First-principles data

Formula & Symmetry & Functional & Formation energy [eV per atom] \\
\hline
barium hexafluoroiridate(IV) & R-3m & SevenNet-0 (machine-learned potential) & -2.4 \\
Cd2GeSiSb4 & I-4 & SOGGA & 0.1 \\